* Ba2 H2 N1 Na1 in R3̄m: r2SCAN+rVV10 average volume per atom 20.3 Å³ per atom
* K2MgH2F2 in I4/mmm: r2SCAN+rVV10 formation energy -1.90 eV/atom
* Ba1 H1 N1 Sr1 in R3̄m: r²SCAN r2SCAN-calculated ε_inf 5.70
* Ir1 Li2 Pt1 in P6̄m2: phonons alone in PBEsol, at 300 K electron λ_mfp(300 K) 14.4 nm
* Ba1 Cu3 Na2 P3 in P6̄m2: r2SCAN+rVV10 photon-energy span of the hyperbolic band 0.35 eV, CIELAB chroma C*ab 15, L* colour parameter 61, a* 8, CIELAB yellow-blue coordinate b* 12, minimum principal-axis plasma energy ħω_p,min 0.75 eV
* SrO2 in Pnma: HSE06 calculated electronic band gap 4.48 eV
* indium sulphide (In₂S₃) in R3m: optB86b-vdW exfoliation energy 24.5 meV Å⁻²
* Ga1 In2 Pt3 in P6/mmm: PBEsol, harmonic lowest zone-centre optic phonon wavenumber calculated with PBEsol (negative when imaginary) -73 cm-1, highest Γ-point phonon frequency without LO-TO splitting (PBEsol) 221 cm-1, PBEsol frequency of the softest cell-doubling mode (negative values denote imaginary modes) -71 cm-1, PBEsol minimum phonon frequency ω_min (negative if imaginary, otherwise set to 0) -73 cm-1, maximum phonon frequency (PBEsol) 241 cm-1